β-Si3N4(0001) with 6.0 Cl and 6.0 NH per nm², reaction Cl* + MoF6 → F* + MoF5Cl, 1.50 nm² cell by r2SCAN+rVV10 -> dTS(Mo–Cl) of the bond formed in the reaction 2.54 Å, dTS(F–Si) of the bond formed in the reaction 1.91 Å, Cl–Si separation at the saddle point for the bond that breaks 2.50 Å, lower bound on ν_imag of the transition state 110 cm⁻¹
bare β-Mo2N(001), reaction MoCl5 → MoCl4* + Cl*, surface cell area 1.44 nm² by r2SCAN+rVV10 (remark: r2SCAN+rVV10's magnetism here may be an artefact; the slab has a lower form) -> Mo–Cl separation at the saddle point for the bond that breaks 3.00 Å, lower bound on ν_imag of the transition state 94 cm⁻¹, zero-point correction to the TS energy referenced to the separated reactants 0.02 eV